{"compound": "GaAs", "space_group": "F4̄3m, No. 216", "system": "relaxed [100] tensile loading at a fixed hydrostatic pressure of 4 GPa, with the pressurized crystal as the stress and strain reference", "method": "r2SCAN meta-GGA", "interatomic distance of the most elongated Ga-As neighbor pair at 12.5% strain in tension [Å]": 2.469, "interatomic distance of the most elongated Ga-As neighbor pair at 15% strain in tension [Å]": 2.484, "interatomic distance of the most elongated Ga-As neighbor pair at 17.5% strain in tension [Å]": 2.501, "interatomic distance of the most elongated Ga-As neighbor pair at 20% strain in tension [Å]": 2.518, "interatomic distance of the most elongated Ga-As neighbor pair at 22.5% strain in tension [Å]": 2.535, "interatomic distance of the most elongated Ga-As neighbor pair at 25% strain in tension [Å]": 2.553}